Computed values

Crystal, System, Functional, Result
wurtzite AlN with Ga on 16.7% of the cation sites and Lu on 16.7% of the cation sites, "stress-free, one quasi-random Al32Ga8Lu8N48 cell", r²SCAN+rVV10, effective coordination number (ECN) of N 3.8; average first-shell bond length of N 1.933 Å
Zn/Hf co-substituted wurtzite AlN with cation-site fractions of 16.7% Zn and 16.7% Hf, "(0001) film, -3% epitaxial strain, one Al32Zn8Hf8N48 SQS supercell", r²SCAN+rVV10, effective coordination number (ECN) of N 3.8; average first-shell bond length of N 1.911 Å
wurtzite Al0.67Sc0.33N with B on 8.33% of the cation sites, "(0001) film at +2% biaxial strain, one quasi-random Al28Sc16B4N48 cell", r²SCAN+rVV10, effective coordination number (ECN) of N 3.2; average first-shell bond length of N 1.858 Å
rocksalt-structured Al0.75Sc0.25N with substitutional Zr (6.25% of cation sites) and charge-compensating cation vacancies (2.08% of cation sites), "zero stress, one Al32Sc12Zr3N48 special quasirandom structure (SQS)", r²SCAN+rVV10, effective coordination number (ECN) of N 5.6; average first-shell bond length of N 2.091 Å
wurtzite-type Al0.67Sc0.33N with yttrium substituted on 8.33% of the cation sites, "(0001) film, +1% epitaxial strain, one Al28Sc16Y4N48 SQS supercell", r²SCAN+rVV10, effective coordination number (ECN) of N 3.7; average first-shell bond length of N 1.978 Å
"AlN, layered hexagonal, buckling suppressed by constraint, cation-site dopants Zn (8.33%) and Si (8.33%)", "epitaxially strained to the (0001) plane of the wurtzite phase at +1% biaxial strain, single Al40Zn4Si4N48 SQS", r²SCAN+rVV10, effective coordination number (ECN) of N 3.6; average first-shell bond length of N 1.838 Å
wurtzite-type Al0.75Sc0.25N with gallium substituted on 25% of the cation sites, "zero stress, one Al24Sc12Ga12N48 special quasirandom structure (SQS)", r²SCAN+rVV10, effective coordination number (ECN) of N 3.8; average first-shell bond length of N 1.944 Å
Zn/Zr co-substituted wurtzite AlN with cation-site fractions of 8.33% Zn and 8.33% Zr, "(0001) film, 0% epitaxial strain, one Al40Zn4Zr4N48 SQS supercell", r²SCAN+rVV10, effective coordination number (ECN) of N 3.9; average first-shell bond length of N 1.913 Å
wurtzite AlN with In on 8.33% of the cation sites and Lu on 8.33% of the cation sites, "stress-free, one quasi-random Al40In4Lu4N48 cell", r²SCAN+rVV10, effective coordination number (ECN) of N 3.8; average first-shell bond length of N 1.920 Å
Mg/Si co-substituted wurtzite GaN with cation-site fractions of 8.33% Mg and 8.33% Si, "zero stress, one Ga40Mg4Si4N48 special quasirandom structure (SQS)", r²SCAN+rVV10, effective coordination number (ECN) of N 3.8; average first-shell bond length of N 1.924 Å
ZB Al0.83Sc0.17N containing 16.7% gallium (cation basis), "zero stress, one Al32Sc8Ga8N48 special quasirandom structure (SQS)", r²SCAN+rVV10, effective coordination number (ECN) of N 3.9; average first-shell bond length of N 1.927 Å
"sphalerite-structure GaN:(Zn,Si) with 8.33 at.% Zn and 8.33 at.% Si relative to all cations", "zero stress, one Ga40Zn4Si4N48 special quasirandom structure (SQS)", r²SCAN+rVV10, effective coordination number (ECN) of N 3.9; average first-shell bond length of N 1.923 Å
ZB Al0.83Sc0.17N containing 8.33% indium (cation basis), "zero stress, one Al36Sc8In4N48 special quasirandom structure (SQS)", r²SCAN+rVV10, effective coordination number (ECN) of N 3.8; average first-shell bond length of N 1.933 Å
rock salt-type Ga0.75Sc0.25N:In (16.7% of cations), "zero stress, one Ga28Sc12In8N48 special quasirandom structure (SQS)", r²SCAN+rVV10, effective coordination number (ECN) of N 5.8; average first-shell bond length of N 2.172 Å
polar orthorhombic (Pca21) HfO2 with Ta on 12.5% of the cation sites and N on 6.25% of the anion sites, "stress-free, one quasi-random Hf28Ta4O60N4 cell", r²SCAN+rVV10, effective coordination number (ECN) of N 3.8; average first-shell bond length of N 2.097 Å
"sphalerite-structure AlN:(Zn,Hf) with 4.17 at.% Zn and 4.17 at.% Hf relative to all cations", "zero stress, one Al44Zn2Hf2N48 special quasirandom structure (SQS)", r²SCAN+rVV10, effective coordination number (ECN) of N 3.9; average first-shell bond length of N 1.901 Å
Be/Hf co-substituted wurtzite AlN with cation-site fractions of 25% Be and 25% Hf, "zero stress, one Al24Be12Hf12N48 special quasirandom structure (SQS)", r²SCAN+rVV10, effective coordination number (ECN) of N 3.6; average first-shell bond length of N 1.891 Å
"sphalerite-structure AlN:(Mg,V) with 16.7 at.% Mg and 8.33 at.% V relative to all cations", "zero stress, one Al36Mg8V4N48 special quasirandom structure (SQS)", r²SCAN+rVV10, effective coordination number (ECN) of N 3.7; average first-shell bond length of N 1.897 Å
wurtzite GaN with Mg on 16.7% of the cation sites and Si on 16.7% of the cation sites, "(0001) film at -2% biaxial strain, one quasi-random Ga32Mg8Si8N48 cell", r²SCAN+rVV10, effective coordination number (ECN) of N 3.7; average first-shell bond length of N 1.888 Å
"Al0.67Sc0.33N, layered hexagonal, buckling suppressed by constraint, La dopant on 16.7% of cation sites", "epitaxially strained to the (0001) plane of the wurtzite phase at -3% biaxial strain, single Al24Sc16La8N48 SQS", r²SCAN+rVV10, effective coordination number (ECN) of N 3.0; average first-shell bond length of N 1.919 Å
Zn/Zr co-substituted wurtzite AlN with cation-site fractions of 16.7% Zn and 16.7% Zr, "(0001) film, +2% epitaxial strain, one Al32Zn8Zr8N48 SQS supercell", r²SCAN+rVV10, effective coordination number (ECN) of N 3.8; average first-shell bond length of N 1.955 Å
wurtzite-type Ga0.75Sc0.25N with boron substituted on 8.33% of the cation sites, "zero stress, one Ga32Sc12B4N48 special quasirandom structure (SQS)", r²SCAN+rVV10, effective coordination number (ECN) of N 3.2; average first-shell bond length of N 1.861 Å
"sphalerite-structure AlN:(Ca,Si) with 4.17 at.% Ca and 4.17 at.% Si relative to all cations", "zero stress, one Al44Ca2Si2N48 special quasirandom structure (SQS)", r²SCAN+rVV10, effective coordination number (ECN) of N 3.9; average first-shell bond length of N 1.888 Å
"AlN, layered hexagonal, buckling suppressed by constraint, cation-site dopants Mg (12.5%) and Mo (4.17%)", "zero stress, one Al40Mg6Mo2N48 special quasirandom structure (SQS)", r²SCAN+rVV10, effective coordination number (ECN) of N 4.5; average first-shell bond length of N 1.957 Å
rock salt-type Al0.75Sc0.25N:Ga (16.7% of cations), "zero stress, one Al28Sc12Ga8N48 special quasirandom structure (SQS)", r²SCAN+rVV10, effective coordination number (ECN) of N 5.8; average first-shell bond length of N 2.089 Å
Mg/Hf co-substituted wurtzite GaN with cation-site fractions of 25% Mg and 25% Hf, "zero stress, one Ga24Mg12Hf12N48 special quasirandom structure (SQS)", r²SCAN+rVV10, effective coordination number (ECN) of N 3.9; average first-shell bond length of N 2.006 Å
zincblende Al0.75Sc0.25N with 2.08% of the cations replaced by Mg and 2.08% of the anions by O, "zero stress, one Al35Sc12MgN47O special quasirandom structure (SQS)", r²SCAN+rVV10, effective coordination number (ECN) of N 3.9; average first-shell bond length of N 1.934 Å; effective coordination number (ECN) of O 3.7; average first-shell bond length of O 1.980 Å
Zn/Nb co-substituted wurtzite GaN with cation-site fractions of 4.17% Zn and 2.08% Nb, "zero stress, one Ga45Zn2NbN48 special quasirandom structure (SQS)", r²SCAN+rVV10, effective coordination number (ECN) of N 4.0; average first-shell bond length of N 1.947 Å
"sphalerite-structure GaN:(Sr,Sn) with 25 at.% Sr and 25 at.% Sn relative to all cations", "zero stress, one Ga24Sr12Sn12N48 special quasirandom structure (SQS)", r²SCAN+rVV10, effective coordination number (ECN) of N 3.1; average first-shell bond length of N 2.015 Å
zinc blende AlN with Ca on 4.17% of the cation sites and Ta on 2.08% of the cation sites, "stress-free, one quasi-random Al45Ca2TaN48 cell", r²SCAN+rVV10, effective coordination number (ECN) of N 3.9; average first-shell bond length of N 1.899 Å
wurtzite-type Al0.75Sc0.25N with yttrium substituted on 8.33% of the cation sites, "(0001) film, -2% epitaxial strain, one Al32Sc12Y4N48 SQS supercell", r²SCAN+rVV10, effective coordination number (ECN) of N 3.7; average first-shell bond length of N 1.936 Å
Mg/Ta co-substituted wurtzite AlN with cation-site fractions of 16.7% Mg and 8.33% Ta, "(0001) film, -3% epitaxial strain, one Al36Mg8Ta4N48 SQS supercell", r²SCAN+rVV10, effective coordination number (ECN) of N 3.9; average first-shell bond length of N 1.892 Å